| Formula | Space group | Functional | Remark | Result | measured |
|---|---|---|---|---|---|
| Sb3GaSe2S2Te2 | Cm, monoclinic | DFT (LDA) | doubtful: it includes the strain energy of another functional's geometry | Sb3GaSe4Te2–Sb3GaS4Te2 mixing energy (Cm endmembers as reference) 15.08 meV atom⁻¹ | - |
| wurtzite cadmium monosulfide | - | DFT-r2SCAN | - | calculated band-gap energy 1.68 eV | band gap = 2.5 eV (298 K) |